The Ba_Hf-W_Hf associate in baddeleyite-type HfO2 (charge -1, spin 1/2, about C1 symmetry, nucleus: Ba with 8 O at 2.36 to 3.36 Å, part of the defect, 3.69 Å from the atom with the most spin) was studied in PBEsol on HSE06 geometries (remark: the isotropic part lacks core polarization), where its isotropic ¹³⁷Ba hyperfine coupling a equals -2.40 MHz and its anisotropic ¹³⁷Ba hyperfine parameter b (A∥ = a + 2b) equals -0.80 MHz.